Calculated properties

1. AlH3(N(CH3)3) adsorbed on Mo(110) precovered with 5.3 Br per nm², surface cell area 1.12 nm²: rev-vdW-DF2 (remark: the layer rearranges into a higher form than its reference, and a lower one may exist; it may split as it lands) q_Bader(ads) 0.07 e, work-function difference between the surface with and without the adsorbate -1.34 eV, highest-frequency harmonic mode of the adsorbate 3047 cm^-1
2. SiMe2(NMe2)2 adsorbed on Ru(0001), with a full layer of H in fcc hollows, undissociated, 0.99 molecules/nm²: r2SCAN+rVV10 (remark: at best metastable, as a reacted form is lower in r2SCAN+rVV10) total Bader charge summed over the adsorbate atoms, net of nuclear charge 0.07 e, ΔΦ_ads -0.88 eV
3. Mo(NtBu)2(NMe2)2 adsorbed on dried amorphous SiO2, with strained, exposed Si and 1.4 free OH per nm², coverage 0.34 per nm², intact: r2SCAN+rVV10 (remark: one small patch, and a learned potential made the glass; the surface is metastable, as it has a lower form) total Bader charge summed over the adsorbate atoms, net of nuclear charge 0.02 e, adsorbate-induced shift of the vacuum level -1.03 eV